Computed values

## glassy TiSi₂O₆, reaction Ti-O + H2O → Ti-OH + H-O of one molecule with one Ti-O bond, at one 2.18 Å bond selected for low transition-state and product energies, attacked Ti coordinated by 6 O, leaving O by 3 Ti, Ti–O–Ti angles of 92° and 98° to the breaking bond
PBE0-D3(BJ) on r2SCAN+rVV10 geometries results
remark: not checked against measurements; a learned potential made the glass; other bonds change too; the search is unsure in glasses with a metal
encounter complex energy relative to the infinitely separated molecule and glass: -0.99 eV

## hydrogenated amorphous silicon carbonitride (a-SiCN:H, 39 at.% H, Si₃₆N₂₂C₂₈H₅₄ cell), reaction Si-N + HBr → Si-Br + H-N of one molecule with one Si-N bond, one bond selected for low product energy, r = 1.79 Å, CN(attacked Si) = 4 N, CN(leaving N) = 3 Si, angles to the bond at the leaving atom 112° and 127°
r2SCAN+rVV10 results
remark: not checked against measurements; the glass is a bond-switching model
encounter complex energy relative to the infinitely separated molecule and glass: -0.38 eV